First-principles data

ReWMoTaSe8 (Pmm2)
functional: HSE06+D3(BJ)
enthalpy of formation: -0.64 eV/atom

Li7Pt (Fm-3m)
functional: rMS-RPBEl
remark: doubtful: it includes the strain energy of another functional's geometry
enthalpy of formation: -0.12 eV/atom